Computed values

Compound & System & Theory & Remark & E_removal (neutral F to infinite separation, unrelaxed) [eV] \\
\hline
initially bare Ge(100), with buckled dimers (p(2×2)), then modified (added F: 12.5 per nm²) & recoil ejection of F from the surface, kick along the outward normal to the F atom, which has 1 F-Ge bond to the surface and is outermost, 1.28 nm² cell at 0 K & r²SCAN+rVV10 on r²SCAN geometries & the same calculation in r2SCAN missed its lab check on differences between elements' cohesive energies & 4.96 \\